Simulation summary

- MgP4 (P2_1/c, No. 14): HISS theoretical energy gap 1.49 eV
- Na4BaAs2 (R-3m, No. 166): vdW-DF-cx formation energy per atom -0.67 eV per atom
- HfAu2Zn (P4/mmm, No. 123): PBEsol (remark: doubtful) ħω_p,c 5.382 eV
- Cd3N2 (P-3m1, No. 164), lattice fixed to that of Ca3N2: optB88-vdW density of electronic states g(E) within roughly 0.2 eV on either side of the Fermi level 0.121 states/eV per atom
- AgHfZn4 (P6/mmm), on the lattice of MgHfZn4: rev-vdW-DF2 density of electronic states g(E) within roughly 0.2 eV on either side of the Fermi level 0.394 states/eV per atom
- Ag2CdI4 (P-42m, No. 111): PBEsol softest optical mode frequency at q = 0 (negative if unstable) 28.20 cm-1
- BaSrZn2Sn2 (P-3m1, No. 164): r²SCAN density of electronic states g(E) within roughly 0.2 eV on either side of the Fermi level 0.197 states/eV per atom
- cubic KZnF3: DD-RSH-CAM theoretical lowest direct band-gap energy E_dir 11.96 eV